When Cu_{Hf} in monoclinic hafnium dioxide (spin state with total moment 1 μB for defect charge 0 and 2 μB for defect charge -1, metastable form of the defect at charge -1) is calculated with DD-r²SCAN (remark: the same atoms are lower as another defect), the mass-weighted atomic displacement between the relaxed 0 and -1 charge states is 2.28 amu^½ Å and the maximum atomic displacement between charge states 0 and -1 is 0.16 Å.

We ran PBEsol ΔSCF on r²SCAN+rVV10 geometries on an O atom (in MoO2; bonded to Mo, and to Ru of the surface) of the adsorbed product of the step MoO2Cl* → MoO2* + Cl* (earlier: MoO2Cl2 dissociates at its bond to Cl) on bare Ru(0001) (coverage 0.99 per nm²) (remark: not checked against measurements; the product may have lower forms) and found that its O 1s BE shift (after adding the work function of the surface without adsorbates, reference: O attached to Mo in MoO2Cl2 vapor) is -3.60 eV.

We ran DFT-r2SCAN on an O atom (neighbours Ga at 1.90 Å (which has 4 O), In at 2.13 Å (4 O), Ga at 2.19 Å (5 O), In at 2.37 Å (6 O); 2.39 Å from the defect) at interstitial H (charge 0; as H on metal; nearest metals In at 2.3 Å, Ga at 2.3 Å, In at 2.4 Å, Ga at 2.4 Å and Ga at 2.9 Å) in amorphous phase of In-Ga-Zn-O with 2:2:1 cation stoichiometry (remark: a learned potential made the glass; this form is never the stable one in HSE06) and found that its A_iso(¹⁷O) is -20.9 MHz, its ¹⁷O hyperfine principal value (smallest in magnitude) is -6.5 MHz, its intermediate-magnitude principal value of the ¹⁷O hyperfine tensor is -7.0 MHz and its ¹⁷O hyperfine coupling Azz (largest-magnitude principal value) is -49.2 MHz.

When Br in place of one Pd atom 4.5 Å below the Pd(111) surface is calculated with RPBE on rescaled rev-vdW-DF2 geometries (remark: the same calculation in rev-vdW-DF2 missed its lab check on pure metals), the ΔE for host + HBr(g) → host with Br replacing one Pd + ½ H2(g) + Pd(s) is 1.97 eV.

We ran DFT-r2SCAN on Cu_{i} migration in TiN (titanium mononitride) (space group Fm-3m) (remark: not checked against measurements) and found that its Em (3D) is 1.20 eV and its formation energy of the highest transition state for Cu migration, referenced to bulk Cu is 8.93 eV.

We ran HISS on N_{O} in α-quartz silicon dioxide (space group P3_221) (N↑ − N↓ equivalent to 1 μB at q = 0 and 0 μB at q = -1) (remark: such values missed their lab check) and found that its relaxation energy in charge state 0, from the equilibrium geometry of charge state -1 is 1.38 eV, its Huang–Rhys S of the final charge state 0 after a vertical transition at the geometry of charge state -1 is 22, its ħω_eff, charge state q = 0, along the 0/-1 configuration coordinate is 53 meV, its relaxation energy in charge state -1, from the equilibrium geometry of charge state 0 is 1.41 eV, its Huang–Rhys S of the final charge state -1 after a vertical transition at the geometry of charge state 0 is 21 and its ħω_eff, charge state q = -1, along the 0/-1 configuration coordinate is 59 meV.

We ran DFT-r2SCAN on a vacancy of O next to a vacancy of Zn in wurtzite ZnO (space group P63mc) (charge 0) and found that its average Bader charge of 2 Zn atoms 3.8 Å from the defect center is 1.28 e, its net atomic charge from Bader analysis for one O atom 3.8 Å from the center of the defect is -1.27 e, its average Bader charge of 2 Zn atoms 4.0 Å from the defect center is 1.27 e and its net atomic charge from Bader analysis for one O atom 4.1 Å from the center of the defect is -1.27 e.

When wurtzite Al0.67Sc0.33N with Gd on 16.7% of the cation sites (stress-free, one quasi-random Al24Sc16Gd8N48 cell) is calculated with DFT-HSE06 (remark: the same calculation in r2SCAN+rVV10 missed its lab check), the ion-clamped dielectric constant perpendicular to c is 5.18 and the high-frequency dielectric constant parallel to the c axis is 5.35.